First-principles data

| compound | space group | case | method | result |
|---|---|---|---|---|
| La₅Gd₃O₁₂ | P1, #1 | (001)-oriented surface, top layer LaO₂, then O and 2 La, from the bulk band edges | HSE06 | electron affinity (EA) -0.21 eV |
| DyRh2Ge2 | I4/mmm | (101) surface, ending in half a plane of Dy over Rh | r²SCAN | shift of the outer Dy atoms toward the vacuum, relative to the slab midplane -0.35 Å |
| ordered Cd₀.₇₅Zn₀.₂₅Te | I4̄2m, #121 | (110)-oriented surface, top layer Te, then 2 Cd, from the bulk band edges | r²SCAN+rVV10 | ionization potential 5.47 eV |
| cubic CdTe | - | (In_Cd–Hᵢ) defect complex | HSE06 | binding energy E_b for p-type limit, E_F = E_v (energy released on pairing) -0.38 eV; binding energy E_b for E_F = E_v + E_g/2 (energy released on pairing) -0.38 eV; binding energy E_b for n-type limit, E_F = E_c (energy released on pairing) 0.78 eV; binding energy E_b for neutral pair from neutral constituents (energy released on pairing) 1.13 eV |